| Formula | System | Method | l = 1 component of the spin population in the atom's PAW sphere [electrons] |
|---|---|---|---|
| monoclinic hafnium dioxide | fluorine–silicon defect pair (FO–SiHf), charge 0, spin 1/2, on the O site with 3 Hf at a mean 2.08 Å, about C1 symmetry, nucleus: O with 3 Hf at 2.08 to 2.18 Å, 2.44 Å from the atom with the most spin | HSE06 | 0.032 |